Simulation summary

* Rb3AsO4 (trirubidium arsenate) (P6_3): DFT-PBEsol volume 26 Å³/atom
* Mo2P3 (P-6m2), +0.75% (0001) biaxial strain: PET-MAD-S 1.6 (machine-learned potential) energy relative to the unstrained cell 1.564 meV/atom, mean in-plane stress, positive in tension 2.163 GPa